First-principles data

1. K2SnBrI3 (Immm): DFT-PBEsol lowest optical phonon at the zone centre (negative if imaginary) -46.39 cm⁻¹
2. Cr2Mn3Al (P4/mmm), at 5 GPa: PET-OMat-S (machine-learned potential) lowest optical phonon at the zone centre (negative if imaginary) 141.1 cm⁻¹